DFT results

[HSE] MgBe2BP2O8(PO4) (I-4): calculated minimum direct band gap = 7.20 eV, density ρ = 2.73 g/cc, decomposition energy (negative if stable) = 43 meV/atom
[r2SCAN+rVV10] orthorhombic GaY3Te6 (Fdd2): cell volume per atom = 34 Å3/atom
[r²SCAN] rhombohedral Mn2Na3K2I9 (R3): magnetic moment per atom = 0.0 μB per atom
[GGA-PBE] rhombohedral UYAs2 (R-3m): calculated band gap = 0.0 eV